Calculated properties

Q: What does PBEsol give for InNi$_{3}$Zn$_{2}$ in R$\bar{3}$m?
A: The resistivity times mean free path, ρλ (in the basal plane) is 14.46 10⁻¹⁶ Ω m², the resistivity times mean free path, ρλ (along c) is 7.509 10⁻¹⁶ Ω m², the Poisson's ratio (Hill average) is 0.374, the longitudinal speed of sound in a polycrystal is 4.489 km/s, the transverse speed of sound in a polycrystal is 2.015 km/s and the elastic Debye temperature is 281.4 K.

Q: What does r2SCAN give for GaPdRhTi in I$\bar{4}$m2?
A: The resistivity times mean free path, ρλ (in the basal plane) is 70.32 10⁻¹⁶ Ω m² and the resistivity times mean free path, ρλ (along c) is 24.49 10⁻¹⁶ Ω m².

Task: estimate the PBEsol result for IrTa$_{3}$Zr$_{2}$ in R$\bar{3}$m.
Answer: resistivity times mean free path, ρλ (in the basal plane) 21.98 10⁻¹⁶ Ω m², resistivity times mean free path, ρλ (along c) 14.53 10⁻¹⁶ Ω m², Poisson's ratio (Hill average) 0.316, longitudinal speed of sound in a polycrystal 4.721 km/s, transverse speed of sound in a polycrystal 2.449 km/s and elastic Debye temperature 306.3 K

Q: What does PBEsol give for Al$_{3}$PdRh$_{2}$ in P4/mmm (remark: doubtful)?
A: The resistivity times mean free path, ρλ (in the basal plane) is 16.89 10⁻¹⁶ Ω m².

Task: estimate the PBEsol result for La$_{3}$MgN in P4/mmm.
Answer: resistivity times mean free path, ρλ (in the basal plane) 12.31 10⁻¹⁶ Ω m², resistivity times mean free path, ρλ (along c) 17.38 10⁻¹⁶ Ω m², Poisson's ratio (Hill average) 0.247, longitudinal speed of sound in a polycrystal 3.677 km/s, transverse speed of sound in a polycrystal 2.132 km/s and elastic Debye temperature 238.1 K

Task: estimate the r²SCAN+SOC result for gamma AlTi.
Answer: resistivity times mean free path, ρλ (in the basal plane) 8.546 10⁻¹⁶ Ω m² and resistivity times mean free path, ρλ (along c) 10.81 10⁻¹⁶ Ω m²

Task: estimate the r2SCAN result for N$_{2}$VY in R$\bar{3}$m.
Answer: resistivity times mean free path, ρλ (in the basal plane) 12.68 10⁻¹⁶ Ω m² and resistivity times mean free path, ρλ (along c) 18.32 10⁻¹⁶ Ω m²

Task: estimate the r2SCAN result for BaCu$_{2}$Mg in R3m.
Answer: resistivity times mean free path, ρλ (in the basal plane) 14.04 10⁻¹⁶ Ω m² and resistivity times mean free path, ρλ (along c) 25.65 10⁻¹⁶ Ω m²

Q: What does r2SCAN give for AgAuCa$_{2}$ in P4/mmm?
A: The resistivity times mean free path, ρλ (in the basal plane) is 9.489 10⁻¹⁶ Ω m² and the resistivity times mean free path, ρλ (along c) is 9.632 10⁻¹⁶ Ω m².

Task: estimate the PBEsol result for CuRu$_{2}$ in I4/mmm (on the lattice of Ru2Pt).
Answer: resistivity times mean free path, ρλ (in the basal plane) 4.905 10⁻¹⁶ Ω m² and resistivity times mean free path, ρλ (along c) 9.889 10⁻¹⁶ Ω m²

Task: estimate the r2SCAN result for AuAg3 in I4/mmm.
Answer: resistivity times mean free path, ρλ (in the basal plane) 9.849 10⁻¹⁶ Ω m² and resistivity times mean free path, ρλ (along c) 9.241 10⁻¹⁶ Ω m²

Q: What does LDA give for AgZn in R$\bar{3}$m (on the lattice of AuAg)?
A: The resistivity times mean free path, ρλ (in the basal plane) is 9.280 10⁻¹⁶ Ω m² and the resistivity times mean free path, ρλ (along c) is 8.859 10⁻¹⁶ Ω m².

Task: estimate the PBEsol result for Ag$_{2}$La$_{2}$SiZn in P3m1.
Answer: resistivity times mean free path, ρλ (in the basal plane) 19.10 10⁻¹⁶ Ω m², resistivity times mean free path, ρλ (along c) 12.75 10⁻¹⁶ Ω m² and Poisson's ratio (Hill average) 0.423

Task: estimate the r2SCAN result for CuIrW$_{2}$ in I4/mmm.
Answer: resistivity times mean free path, ρλ (in the basal plane) 6.558 10⁻¹⁶ Ω m² and resistivity times mean free path, ρλ (along c) 14.07 10⁻¹⁶ Ω m²

Task: estimate the PBEsol result for Ag$_{3}$Al in I4/mmm.
Answer: resistivity times mean free path, ρλ (in the basal plane) 8.243 10⁻¹⁶ Ω m² and resistivity times mean free path, ρλ (along c) 9.553 10⁻¹⁶ Ω m²

Q: What does r2SCAN give for AuPd2In in P4/mmm?
A: The resistivity times mean free path, ρλ (in the basal plane) is 28.56 10⁻¹⁶ Ω m² and the resistivity times mean free path, ρλ (along c) is 18.70 10⁻¹⁶ Ω m².

Task: estimate the PBEsol result for Ta2NbMo3 in P4/mmm.
Answer: resistivity times mean free path, ρλ (in the basal plane) 6.612 10⁻¹⁶ Ω m², resistivity times mean free path, ρλ (along c) 7.404 10⁻¹⁶ Ω m², Poisson's ratio (Hill average) 0.334, longitudinal speed of sound in a polycrystal 5.373 km/s, transverse speed of sound in a polycrystal 2.681 km/s and elastic Debye temperature 353.2 K

Task: estimate the PBEsol result for Cu$_{2}$LaP$_{2}$ in P$\bar{3}$m1.
Answer: resistivity times mean free path, ρλ (in the basal plane) 13.38 10⁻¹⁶ Ω m², resistivity times mean free path, ρλ (along c) 12.96 10⁻¹⁶ Ω m², Poisson's ratio (Hill average) 0.342, longitudinal speed of sound in a polycrystal 5.080 km/s, transverse speed of sound in a polycrystal 2.491 km/s and elastic Debye temperature 319.0 K

Q: What does PBEsol give for AlMo$_{2}$Ru in P4mm?
A: The resistivity times mean free path, ρλ (in the basal plane) is 9.693 10⁻¹⁶ Ω m² and the resistivity times mean free path, ρλ (along c) is 14.12 10⁻¹⁶ Ω m².

Task: estimate the PBEsol result for B$_{2}$CaCo$_{3}$ in P6/mmm.
Answer: resistivity times mean free path, ρλ (in the basal plane) 23.81 10⁻¹⁶ Ω m², resistivity times mean free path, ρλ (along c) 13.09 10⁻¹⁶ Ω m², Poisson's ratio (Hill average) 0.250, longitudinal speed of sound in a polycrystal 7.585 km/s, transverse speed of sound in a polycrystal 4.381 km/s and elastic Debye temperature 662.7 K

Task: estimate the PBEsol result for N$_{3}$Y$_{2}$Zr in P$\bar{3}$m1.
Answer: resistivity times mean free path, ρλ (in the basal plane) 14.75 10⁻¹⁶ Ω m², resistivity times mean free path, ρλ (along c) 25.15 10⁻¹⁶ Ω m², Poisson's ratio (Hill average) 0.208, longitudinal speed of sound in a polycrystal 7.857 km/s, transverse speed of sound in a polycrystal 4.771 km/s and elastic Debye temperature 662.6 K

Task: estimate the r2SCAN result for NiRu$_{2}$ in P$\bar{3}$m1.
Answer: resistivity times mean free path, ρλ (in the basal plane) 3.898 10⁻¹⁶ Ω m² and resistivity times mean free path, ρλ (along c) 5.617 10⁻¹⁶ Ω m²

Task: estimate the PBEsol result for AgHf$_{2}$ in I4/mmm.
Answer: resistivity times mean free path, ρλ (in the basal plane) 19.52 10⁻¹⁶ Ω m² and resistivity times mean free path, ρλ (along c) 17.84 10⁻¹⁶ Ω m²

Q: What does r2SCAN give for Pd$_{2}$TiZn in P4/mmm?
A: The resistivity times mean free path, ρλ (in the basal plane) is 8.763 10⁻¹⁶ Ω m² and the resistivity times mean free path, ρλ (along c) is 22.08 10⁻¹⁶ Ω m².

Q: What does r2SCAN give for NbTaZr in I4mm (on the lattice of TiTaNb)?
A: The resistivity times mean free path, ρλ (in the basal plane) is 5.327 10⁻¹⁶ Ω m² and the resistivity times mean free path, ρλ (along c) is 7.523 10⁻¹⁶ Ω m².

Task: estimate the PBEsol result for AlCu$_{2}$Nb$_{3}$ in P4/mmm.
Answer: resistivity times mean free path, ρλ (in the basal plane) 7.237 10⁻¹⁶ Ω m², resistivity times mean free path, ρλ (along c) 38.22 10⁻¹⁶ Ω m², Poisson's ratio (Hill average) 0.323, longitudinal speed of sound in a polycrystal 5.766 km/s, transverse speed of sound in a polycrystal 2.947 km/s and elastic Debye temperature 397.7 K

Q: What does PBEsol give for GeIr$_{3}$Sr$_{2}$ in R$\bar{3}$m?
A: The resistivity times mean free path, ρλ (in the basal plane) is 16.04 10⁻¹⁶ Ω m², the resistivity times mean free path, ρλ (along c) is 16.70 10⁻¹⁶ Ω m², the Poisson's ratio (Hill average) is 0.338, the longitudinal speed of sound in a polycrystal is 4.098 km/s, the transverse speed of sound in a polycrystal is 2.026 km/s and the elastic Debye temperature is 255.4 K.

Task: estimate the PBEsol result for GaMg in P$\bar{6}$m2.
Answer: resistivity times mean free path, ρλ (in the basal plane) 7.177 10⁻¹⁶ Ω m² and resistivity times mean free path, ρλ (along c) 8.049 10⁻¹⁶ Ω m²

Task: estimate the r2SCAN result for PSrZn$_{2}$ in I$\bar{4}$m2.
Answer: resistivity times mean free path, ρλ (in the basal plane) 19.33 10⁻¹⁶ Ω m² and resistivity times mean free path, ρλ (along c) 27.43 10⁻¹⁶ Ω m²

Q: What does PBEsol give for GaGePt$_{4}$ in P4/mmm?
A: The resistivity times mean free path, ρλ (in the basal plane) is 17.79 10⁻¹⁶ Ω m², the resistivity times mean free path, ρλ (along c) is 17.75 10⁻¹⁶ Ω m², the Poisson's ratio (Hill average) is 0.349, the longitudinal speed of sound in a polycrystal is 4.331 km/s, the transverse speed of sound in a polycrystal is 2.085 km/s and the elastic Debye temperature is 275.8 K.

Q: What does PBEsol give for AgMgPdY in R3m (on the lattice of MgLaPdAg)?
A: The resistivity times mean free path, ρλ (in the basal plane) is 10.16 10⁻¹⁶ Ω m² and the resistivity times mean free path, ρλ (along c) is 23.01 10⁻¹⁶ Ω m².

Task: estimate the r2SCAN result for CuNiPtW in I$\bar{4}$m2.
Answer: resistivity times mean free path, ρλ (in the basal plane) 9.234 10⁻¹⁶ Ω m² and resistivity times mean free path, ρλ (along c) 29.54 10⁻¹⁶ Ω m²